First-principles data

BiOSe(103) surface (I4/mmm), outermost layer a half-occupied layer of Bi, subsurface OSe, from the bulk band edges by HSE → ionization energy 5.4 eV
inverse Heusler Fe2NiSi(110) surface, outermost layer Fe2NiSi, subsurface Fe2NiSi by r²SCAN → surface formation energy 2.0 J m-2
bcc Ta (Im-3m), Ta-vacancy-assisted migration of Ta-site vanadium by r²SCAN → 3D migration energy barrier E_m 1.04 eV, maximum saddle-point energy of jumps in which the solute moves 1.04 eV, Q (diffusion) 3.90 eV, E_form(vacancy) 3.05 eV, solute–vacancy pair binding energy (negative = repulsive) 0.18 eV
ordered zinc-blende GeSi, interstitial vanadium diffusion, charge state +2, unpaired electrons: 3 by RPA+ on HSE06's orbitals → energy barrier for migration in three dimensions 1.46 eV
O6Sc3Y (Ia-3), Mg substitutional on Sc by r2SCAN with HSE06 band edges → ZPL energy for electron capture by the 0 charge state 4.34 eV, d_FC (electron capture, initial charge state 0) 1.12 eV, mean phonon energy of the q → q − 1 electron-capture transition with q = 0 56 meV, lower bound on the Huang–Rhys factor S for electron capture in charge state 0 19.9, classical CC-diagram barrier to nonradiative electron trapping by a defect of charge 0 2.33 eV, vertical emission energy for radiative electron capture by the 0 state 3.23 eV
fergusonite LuNbO4, N substitutional on O, Wyckoff site 8f, x = 0.25, y = 0.03, z = 0.79 by r2SCAN with HSE06 band edges → ZPL energy for electron capture by the 0 charge state 3.43 eV, d_FC (electron capture, initial charge state 0) 1.10 eV, mean phonon energy of the q → q − 1 electron-capture transition with q = 0 57 meV, lower bound on the Huang–Rhys factor S for electron capture in charge state 0 19.2, classical CC-diagram barrier to nonradiative electron trapping by a defect of charge 0 1.23 eV, vertical emission energy for radiative electron capture by the 0 state 2.32 eV
BaLa2O4 (Pnma), Mg substitutional on La, 4c site (0.07, 0.25, 0.89), most favorable growth conditions for this defect by r2SCAN with HSE06 band edges (remark: further charges may be stable) → defect formation energy at mid-gap 1.04 eV
AgCuCdSiSe4 (I-4), N on Se's site by r2SCAN with HSE06 band edges (remark: further charges may be stable) → (0/-) level relative to the valence band maximum 0.38 eV, (0/-) level's depth below the conduction band minimum 0.99 eV
AcBrO2Pb (I4mm) by r2SCAN+rVV10 → theoretical spin-orbit-corrected direct band-gap energy 3.21 eV
Cs3H5Zn (I4/mcm), native H interstitial by HSE → (+/-) level relative to the valence band maximum 2.40 eV, (+/-) level's depth below the conduction band minimum 1.31 eV
Mg2ZnSeS2 (Cmc21), Ni on Mg's site by r2SCAN with HSE06 band edges → ZPL for capture of a valence-band hole (initial charge state -1) 2.72 eV, reorganisation energy λ for hole capture by a centre of charge -1 0.28 eV, average phonon energy for hole capture in charge state -1 36 meV, lower bound to the Huang-Rhys S factor for hole capture at a centre in charge state -1 7.7, classical energy barrier for hole capture by multiphonon emission at charge -1 5.26 eV, luminescence peak if a centre of charge -1 captures a hole radiatively 2.43 eV
HgTe4Zn3 (Pmn21), Zn vacancy defect, 2a site at (0, 0.83, 0.5) by r2SCAN+rVV10 with HSE06 band edges → ZPL energy for electron capture by the 0 charge state 1.14 eV, d_FC (electron capture, initial charge state 0) 1.12 eV, mean phonon energy of the q → q − 1 electron-capture transition with q = 0 11 meV, lower bound on the Huang–Rhys factor S for electron capture in charge state 0 100.8, classical CC-diagram barrier to nonradiative electron trapping by a defect of charge 0 0.00 eV
CuS7SiY3 (P63), Cu vacancy defect by r2SCAN with HSE06 band edges (remark: further charges may be stable) → (+/-) level relative to the valence band maximum 0.24 eV, (+/-) level's depth below the conduction band minimum 2.50 eV
K2O8PbS2 (R-3m), Cl substitutional on O, 6c site (0, 0, 0.33), most favorable growth conditions for this defect by r2SCAN with HSE06 band edges (remark: further charges may be stable) → defect formation energy at the valence band maximum (q = +1) -0.83 eV, defect formation energy at the valence band maximum (q = -1) 5.08 eV
In3Te4 (R-3m), dilute Pt solute by r2SCAN+rVV10 (remark: it replaces In; with a chemical potential of -0.52 eV for the replaced atom) → solution energy referenced to the solute's elemental chemical potential -0.12 eV
CuPt2S4 (P2/m) by r²SCAN → distance to the convex hull 0.0 meV per atom, cohesive energy of the solid 4.31 eV atom⁻¹, density 7.71 g/cm^3, energy of formation including the spin-orbit interaction -0.439 eV atom⁻¹
Fe4P12U(110) surface (Im-3), outermost layer P, subsurface 2 P by r²SCAN → E_vac − E_F 4.8 eV
rhombohedral AlF3, O substitutional on F, in the growth limit that most favours this defect by r2SCAN with HSE06 band edges → defect formation energy at the valence band maximum (q = +1) -0.04 eV, defect formation energy at the valence band maximum (q = 0) 1.85 eV, defect formation energy at the valence band maximum (q = -1) 7.08 eV
AsS4Sc5 (Immm), neutral S vacancy defect, 4j, frac. coords. 0.5 0 0.3, μ_S at the S-rich limit by r²SCAN → defect formation energy without geometry optimisation 4.39 eV, net magnetic moment change Δμ 0.0 μB
NaY(PO4)F (C2/m), Cl on O's site, site 4i at 0.24 0 0.99, in the growth that favours it most by r2SCAN with HSE06 band edges → defect formation energy at mid-gap 2.66 eV
NaNbS2(10-10) surface (P63/mmc), outermost layer S, subsurface NaNb, from the bulk band edges by r²SCAN → ionization energy 4.4 eV
CaO5Sr4 (I4/m), F substitutional on O, 2b site (0, 0, 0.5) by r2SCAN with HSE06 band edges (remark: further charges may be stable) → (+/0) level relative to the valence band maximum 4.87 eV, (+/0) level's depth below the conduction band minimum 0.02 eV
BeTe (F-43m), Be migration by the vacancy mechanism, charge: 2, path: the easiest by HSE06 on a learned potential's paths → activation energy for migration 1.69 eV
As2Mn3(20-1) surface (C2/m), outermost layer a half-occupied layer of Mn, subsurface MnAs by r²SCAN → E_vac − E_F 3.9 eV
La2ZnPtO6 (P21/c), La vacancy by r2SCAN with HSE06 band edges (remark: further charges may be stable) → (2-/3-) level relative to the valence band maximum 0.88 eV, (2-/3-) level's depth below the conduction band minimum 2.46 eV
SeTe (P1), Se vacancy defect, at (0.5, 0.23, 0.68) on Wyckoff site 1a, growth optimized to form this defect by r2SCAN+rVV10 with HSE06 band edges (remark: further charges may be stable) → defect formation energy at the valence band maximum (q = +2) 0.51 eV, defect formation energy at the valence band maximum (q = +1) 0.83 eV, defect formation energy at the valence band maximum (q = 0) 1.13 eV, defect formation energy at the valence band maximum (q = -1) 1.53 eV, defect formation energy at the valence band maximum (q = -2) 2.12 eV
Ca1.8Sr0.2CuO3 (Immm), random alloy by r²SCAN → V/N 13 A^3/atom
AlGa3P4 (I-42m), neutral P vacancy defect, P-rich limit by r²SCAN → defect formation energy without geometry optimisation 4.42 eV, net magnetic moment change Δμ 1 μB
ZB AsGa, B-H pair (B_Ga–H_i) by HSE → E_bind (energy released on pairing) for Fermi energy at the valence band edge 0.18 eV, E_bind (energy released on pairing) for Fermi energy at mid-gap 0.56 eV, E_bind (energy released on pairing) for Fermi energy at the conduction band edge 1.02 eV, E_bind (energy released on pairing) for neutral pair from neutral constituents 1.10 eV
NiIrSe4 (C2/m) by r2SCAN+rVV10 → nearest-neighbour bond length d(Ni–Se) 2.40 Å, nearest-neighbour bond length d(Ir–Se) 2.47 Å
zinc-blende BP(110) surface, outermost layer BP, subsurface BP, from the bulk band edges by r²SCAN → E_vac − E_CBM 4.3 eV
Cu2HgO4 (I41/a), N substitutional on O by r2SCAN with HSE06 band edges → (+/0) level relative to the valence band maximum 0.64 eV, (+/0) level's depth below the conduction band minimum 0.97 eV, (0/-) level relative to the valence band maximum 1.54 eV, (0/-) level's depth below the conduction band minimum 0.07 eV